First-principles data

[r2SCAN on HSE06 geometries] hafnium zirconium oxide (HfZrO4) in Pc, complex of a strontium dopant on a hafnium site and a titanium dopant on a hafnium site (Sr_Hf–Ti_Hf), polar orthorhombic phase, Hf and Zr in alternate (001) planes, charge -1, spin 1/2, about C1 symmetry, nucleus: Ti with 6 O at 1.77 to 2.22 Å, part of the defect, 3.87 Å from the atom with the most spin (remark: transition-metal guests' couplings missed their lab check; this charge is never the stable one; in a test radical the isotropic part was over 25% off the all-electron value): isotropic ⁴⁷Ti hyperfine coupling a = 0.03 MHz, axial ⁴⁷Ti hyperfine coupling b (A∥ = a + 2b) = -0.05 MHz
[r2SCAN on HSE06 geometries] aluminum nitride (AlN), complex of an oxygen dopant on a nitrogen site and a titanium dopant on an aluminum site (O_N–Ti_Al), charge +1, spin 1/2, about Cs symmetry, nucleus: Ti with 3 N at 1.94 to 2.07 Å and 1 O at 2.10 Å, part of the defect and with the most spin (remark: transition-metal guests' couplings missed their lab check; much of the isotropic part may be the PAW potential's error; the orbital term is left out, and may be large; in a test radical the isotropic part was over 25% off the all-electron value): isotropic ⁴⁷Ti hyperfine coupling a = 26.1 MHz
[DD-PBE0 on HSE06 geometries] rutile TiO2 in P42/mnm, Tc on Ti's site, charge +1, spin 1, about C2 symmetry, nucleus: Ti with 6 O at 1.88 to 2.03 Å, 3.01 Å from the atom with the most spin, mean of 2 alike (remark: hardly checked against measurements for such a metal): isotropic ⁴⁷Ti hyperfine coupling a = -5.04 MHz, axial ⁴⁷Ti hyperfine coupling b (A∥ = a + 2b) = -0.40 MHz
[HSE06] β-Ga2O3 in C2/m, F on O's site next to Ti on Ga's site, charge +1, spin 1/2, on the O site with 3 Ga at a mean 1.91 Å and the Ga site with 6 O at a mean 2.00 Å, about C1 symmetry, nucleus: Ti with 5 O at 1.95 to 2.14 Å and 1 F at 2.14 Å, part of the defect and with the most spin (remark: transition-metal guests' couplings missed their lab check; much of the isotropic part may be the PAW potential's error; the orbital term is left out, and may be large): isotropic ⁴⁷Ti hyperfine coupling a = 45.5 MHz
[DD-PBE0 on HSE06 geometries] beta-Si3N4 in P63/m, complex of a phosphorus dopant on a silicon site and a titanium dopant on a silicon site (P_Si–Ti_Si), charge -2, spin 1/2, about C1 symmetry, nucleus: Ti with 4 N at 1.93 to 1.99 Å, part of the defect and with the most spin (remark: transition-metal guests' couplings missed their lab check; much of the isotropic part may be the PAW potential's error; the orbital term is left out, and may be large): isotropic ⁴⁷Ti hyperfine coupling a = 32.7 MHz
[r2SCAN on HSE06 geometries] antiferrodistortive SrTiO3, cobalt dopant on a titanium site (Co_Ti), charge -1, spin 2, about C1 symmetry, nucleus: Ti with 6 O at 1.88 to 2.05 Å, 3.89 Å from the atom with the most spin (remark: hardly checked against measurements for such a metal; the ground state is unsure; some of the distortion may be the host's own; in a test radical the isotropic part was over 25% off the all-electron value): isotropic ⁴⁷Ti hyperfine coupling a = -0.87 MHz, axial ⁴⁷Ti hyperfine coupling b (A∥ = a + 2b) = -0.39 MHz